## N on O's site with added H near the interface of amorphous Al2O3 on amorphous InGa3Zn2O8, 2.5 Å into the amorphous InGa3Zn2O8 from interface 1
DFT (r2SCAN) results
remark: one site in one model; the glass itself may hold the carrier; the passivant doesn't stay bonded at the defect; includes a wider rearrangement of the stack; an unsure charge correction; the same calculation in HSE06 missed its lab check
(+6/0) charge transition level above the a-InGa3Zn2O8 VBM: 1.14 eV
(+5/0) charge transition level above the a-InGa3Zn2O8 VBM: 1.16 eV

## O interstitial near the amorphous HfO2/amorphous InGa3Zn2O8 interface, 0.0 Å into the amorphous HfO2 from interface 2, bonded to 2 O at charge +2, bonded to 2 Hf + 1 In + 1 Zn at charge -2
HISS results
remark: one site in one model; includes a wider rearrangement of the stack; the defect moves or rebonds away from this site; not converged with the cell's size; the same calculation in HSE06 missed its lab check
(0/-2) charge transition level above the a-InGa3Zn2O8 VBM: 2.30 eV